Calculated properties

KTlGeSe3 (space group C2/m) by r2SCAN+rVV10 -> cell volume per atom 30.1 Å3/atom